formula; symmetry; case; method; remark; result
tungsten disilicide; #139; C11b structure, under hydrostatic tensile stress; r2SCAN; past the first instability in r2SCAN; "engineering volume strain ε_V at a direction-averaged linear strain of 10% 33.1 %; engineering volume strain ε_V at a direction-averaged linear strain of 12% 40.5 %; engineering volume strain ε_V at a direction-averaged linear strain of 14% 48.1 %"
aluminum nitride; #186; ordered substitutional alloy with B occupying 1/8 of the Al sites, wurtzite phase, neutral Al7BN8 cell with P3m1 symmetry, sheared on the (10-10) plane in the [-12-10] direction, all other stresses relaxed to zero; r2SCAN; past the peak, where the crystal may have given way; shear-induced dilatation at 13% shear strain 2.1 %
NiAl; Pm-3m; in uniaxial strain normal to (100), lateral lattice held; r2SCAN; "run without spin, though a magnetic state lies lower at the highest stress; past the first instability in r2SCAN"; "volume strain ε_V in tension at ε = 39% 39.0 %; volume strain ε_V in tension at ε = 42% 42.0 %; volume strain ε_V in tension at ε = 45% 45.0 %; volume strain ε_V in tension at ε = 48% 48.0 %; volume strain ε_V in tension at ε = 51% 51.0 %; volume strain ε_V in tension at ε = 54% 54.0 %"
ruthenium aluminide; #221; one-dimensional strain normal to (111), laterally clamped; r2SCAN; run without spin, though a magnetic state lies lower at the highest stress; "volume strain ε_V in tension at ε = 1.2% 1.2 %; volume strain ε_V in tension at ε = 3% 3.0 %; volume strain ε_V in tension at ε = 6% 6.0 %; volume strain ε_V in tension at ε = 9% 9.0 %; volume strain ε_V in tension at ε = 12% 12.0 %; volume strain ε_V in tension at ε = 15% 15.0 %"
silicon nitride; #176; isostructural with β-Si3N4, under isotropic in-plane tensile strain parallel to (0001), unconstrained in the perpendicular direction; r2SCAN; -; "ΔV/V_0 at 12% biaxial strain 22.5 %; ΔV/V_0 at 12.8% biaxial strain 24.3 %; ΔV/V_0 at 14% biaxial strain 26.8 %; ΔV/V_0 at 16% biaxial strain 31.8 %"
molybdenum; #229; [100] tensile test at a constant confining pressure of 4 GPa, other stresses relaxed, stress and strain measured from the hydrostatically compressed state; r2SCAN; -; volume strain ε_V in tension at ε = 15% 5.4 %
zirconium diboride; #191; AlB2-type phase, under pure shear stress on (10-10) along [-12-10]; r2SCAN; -; "shear-induced dilatation at 1.4% shear strain 0.0 %; shear-induced dilatation at 3.5% shear strain 0.1 %; shear-induced dilatation at 7% shear strain 0.4 %; shear-induced dilatation at 10.5% shear strain 0.8 %; shear-induced dilatation at 14% shear strain 1.6 %; shear-induced dilatation at 17.5% shear strain 2.8 %"
lithium tantalate; #161; structure type LiNbO3, tensile axis ∥ [0001], other σ_ij = 0; r2SCAN; -; "volume strain ε_V in tension at ε = 1% 0.4 %; volume strain ε_V in tension at ε = 2.5% 1.1 %; volume strain ε_V in tension at ε = 5% 2.3 %; volume strain ε_V in tension at ε = 7.5% 3.6 %; volume strain ε_V in tension at ε = 10% 4.9 %; volume strain ε_V in tension at ε = 12.5% 6.6 %"
gallium(III) oxide; #12; β-Ga₂O₃ prototype, setting b < c < a, β = 104°, tensile axis ∥ [10-1], other σ_ij = 0; r2SCAN; -; "volume strain ε_V in tension at ε = 1% 0.4 %; volume strain ε_V in tension at ε = 2.5% 1.2 %; volume strain ε_V in tension at ε = 5% 2.4 %; volume strain ε_V in tension at ε = 7.5% 3.7 %; volume strain ε_V in tension at ε = 8.8% 4.4 %"
cobalt disilicide; #225; fluorite, under uniaxial compressive stress in the [110] direction; r2SCAN; past the first instability in r2SCAN; "change in volume when compressed to 14% strain -3.1 %; change in volume when compressed to 16% strain -4.1 %; change in volume when compressed to 18% strain -5.0 %; change in volume when compressed to 20% strain -6.0 %; change in volume when compressed to 21% strain -6.3 %; change in volume when compressed to 22% strain -6.3 %"
silicon; #227; ordered substitutional alloy with Ti occupying 1/16 of the Si sites, neutral Si15Ti supercell, space group F-43m, uniaxial tension along [111], all other stress components relaxed; r2SCAN; -; "volume strain ε_V in tension at ε = 1% 0.5 %; volume strain ε_V in tension at ε = 2.5% 1.3 %; volume strain ε_V in tension at ε = 5% 2.6 %; volume strain ε_V in tension at ε = 7.5% 4.0 %; volume strain ε_V in tension at ε = 10% 5.4 %; volume strain ε_V in tension at ε = 12.5% 7.0 %"
titanium disilicide; #70; C54 phase, b < a < c, uniaxial tension along [110], all other stress components relaxed; r2SCAN; -; "volume strain ε_V in tension at ε = 14% 11.6 %; volume strain ε_V in tension at ε = 14.6% 12.0 %; volume strain ε_V in tension at ε = 15% 12.3 %; volume strain ε_V in tension at ε = 15.3% 12.6 %; volume strain ε_V in tension at ε = 15.6% 12.8 %; volume strain ε_V in tension at ε = 16.2% 13.5 %"
iridium; #225; under uniaxial tension along [110], all other stress components relaxed; r2SCAN; past the first instability in r2SCAN; "volume strain ε_V in tension at ε = 8.8% 4.1 %; volume strain ε_V in tension at ε = 10% 4.4 %; volume strain ε_V in tension at ε = 11.2% 4.7 %; volume strain ε_V in tension at ε = 12.5% 4.9 %"
germanium; #227; under uniaxial tension along [210], all other stress components relaxed; r2SCAN; -; "volume strain ε_V in tension at ε = 15% 8.5 %; volume strain ε_V in tension at ε = 17.5% 9.6 %; volume strain ε_V in tension at ε = 20% 9.6 %; volume strain ε_V in tension at ε = 22.5% 9.2 %; volume strain ε_V in tension at ε = 25% 8.1 %; volume strain ε_V in tension at ε = 27.5% 7.3 %"
molybdenum disilicide; #139; C11b, uniaxial strain ⊥ (001), transverse lattice vectors fixed; r2SCAN; -; "volume strain ε_V in tension at ε = 1.2% 1.2 %; volume strain ε_V in tension at ε = 3% 3.0 %; volume strain ε_V in tension at ε = 6% 6.0 %; volume strain ε_V in tension at ε = 9% 9.0 %"
gallium arsenide; #216; biaxial tension, ε_xx = ε_yy, σ_zz = 0, z ⊥ (111); r2SCAN; -; "ΔV/V_0 at 0.8% biaxial strain 1.3 %; ΔV/V_0 at 2% biaxial strain 3.2 %; ΔV/V_0 at 4% biaxial strain 6.5 %; ΔV/V_0 at 6% biaxial strain 9.9 %; ΔV/V_0 at 8% biaxial strain 13.2 %; ΔV/V_0 at 10% biaxial strain 16.8 %"